Compound  System  Theory  Remark  Result
a shorted capacitor of wurtzite AlN (0001) between Ru(0001) electrodes  8 cation planes thick, hcp Ru strained to fit the film, abrupt single-domain model, with 1/3 N added for each outermost cation at its top interface, polarized away from the top interface  RPBE on r²SCAN+rVV10 geometries  not checked against measurements  out-of-plane E-field in the film (negative if depolarizing) 3.9 MV/cm
a shorted capacitor of tetragonal (P4mm) PbTiO3 (001) on SrO-ended SrRuO3(001) and under Al(001)  17 cation planes thick, ending in TiO2, cubic perovskite SrRuO3 and fcc Al strained to fit the film, abrupt single-domain model, polarized away from the top interface, reached by spontaneous reversal from the opposite polarity  RPBE on r²SCAN+rVV10 geometries  not checked against measurements; an electrode reconstructed; carriers spilled into the film in r2SCAN+rVV10, so barriers and fields reflect a pinned band edge, not the interface  out-of-plane E-field in the film (negative if depolarizing) 0.0 MV/cm
Ru(0001)/w-Al0.67Sc0.33N(0001)/Ru(0001) junction in short circuit  8 cation planes thick, ordered alloy with zigzag chains of the rarer cation, hcp Ru strained to fit the film, abrupt single-domain model, with 2/3 N added for each outermost cation at its top interface, polarized toward the top interface  r²SCAN+rVV10  not checked against measurements  out-of-plane E-field in the film (negative if depolarizing) 3.8 MV/cm
shorted metal-ferroelectric-metal structure of Pca2_1 Hf0.5Zr0.5O2(001) with Ti-terminated TiN(111) as top and bottom electrodes  8 cation planes thick, ordered alloy, at +2% biaxial strain, rock-salt TiN strained to fit the film, abrupt single-domain model, polarization counted from cubic fluorite  LDA on r²SCAN+rVV10 geometries  not checked against measurements; a band edge is near the Fermi level in r2SCAN+rVV10, so carriers may spill into the film  out-of-plane E-field in the film (negative if depolarizing) -1.8 MV/cm
MFM capacitor at 0 V (ferroelectric: tetragonal P4mm KNbO3 (001), both electrodes: V (001))  17 cation planes thick, ending in KO, bcc V strained to fit the film, started as one domain, polarity named as it started  PBEsol on r²SCAN+rVV10 geometries  not checked against measurements; the electrode is strained by up to 5.8%; the film split into two opposed domains, so its polarization and field are only means; sensitive to the k-mesh; carriers spilled into the film in r2SCAN+rVV10, so barriers and fields reflect a pinned band edge, not the interface; rough, as the potential in the film isn't linear  out-of-plane E-field in the film (negative if depolarizing) 0.0 MV/cm
a shorted capacitor of wurtzite ZnO (0001) between WSi2(110) electrodes  8 cation planes thick, tetragonal WSi2 strained to fit the film, abrupt single-domain model  PBEsol on r²SCAN+rVV10 geometries  not checked against measurements; the electrode is strained by up to 5.8%; carriers spilled into the film in r2SCAN+rVV10, so barriers and fields reflect a pinned band edge, not the interface  out-of-plane E-field in the film (negative if depolarizing) 5.0 MV/cm
polar Pca2_1 ZrO2(001) slab between the (110) faces of two tungsten electrodes shorted together  8 cation planes thick, bcc W strained to fit the film, abrupt single-domain model, polarization counted from cubic fluorite, with 1/2 F added for each outermost cation at its top interface, polarized away from the top interface  PBEsol on r²SCAN+rVV10 geometries  not checked against measurements  out-of-plane E-field in the film (negative if depolarizing) 3.1 MV/cm
short-circuited Ir(110)/HfO2(001)/Ir(110) capacitor with a monoclinic (P21/c) film  8 cation planes, film clamped to the polar phase's lattice, twofold axis a along the polar phase's long axis, fcc Ir strained to the film, abrupt single-domain model  LDA on r²SCAN+rVV10 geometries  not checked against measurements  out-of-plane electric field strength in the film 0.0 MV/cm
shorted MIM capacitor with Rh(110) electrodes and a tetragonal (P42/nmc) HfO2(100) dielectric  8-cation-layer film on the polar-phase lattice, indexed pseudocubically, 4-fold axis in the plane parallel to the polar phase's long axis, fcc Rh coherently strained to the film, sharp interfaces, monodomain  TASK on r²SCAN+rVV10 geometries  not checked against measurements  out-of-plane electric field strength in the film 1.0 MV/cm
ferroelectric orthorhombic (Pca2_1) Hf0.5Zr0.5O2(111) sandwiched between short-circuited Pt(111) electrodes  6 cation planes thick, ordered alloy, fcc Pt strained to fit the film, abrupt single-domain model, polarization counted from cubic fluorite, with Al in place of all the outermost cations and 1/2 O removed for each outermost cation at its top interface, polarized toward the top interface  PBEsol on r²SCAN+rVV10 geometries  not checked against measurements; an electrode reconstructed  out-of-plane E-field in the film (negative if depolarizing) 2.9 MV/cm
wurtzite-type Al0.67Sc0.33N(0001) capacitor with Ti-terminated TiN(111) electrodes at zero bias  8 cation planes thick, ordered alloy with zigzag chains of the rarer cation, rock-salt TiN strained to fit the film, single domain, with Y in place of all the outermost cations at its top interface, polarized away from the top interface  RPBE on r²SCAN+rVV10 geometries  not checked against measurements; the electrode is strained by up to 5.6%; carriers spilled into the film in r2SCAN+rVV10, so barriers and fields reflect a pinned band edge, not the interface  out-of-plane E-field in the film (negative if depolarizing) 13.8 MV/cm
a shorted capacitor of polar (Pca21) ZrO2 (001) between Ti-ended TiN(111) electrodes  8 cation planes thick, rock-salt TiN strained to fit the film, abrupt single-domain model, polarization counted from cubic fluorite, with 1/2 H added for each outermost cation at its top interface, polarized toward the top interface  TASK on r²SCAN+rVV10 geometries  not checked against measurements  out-of-plane E-field in the film (negative if depolarizing) -1.4 MV/cm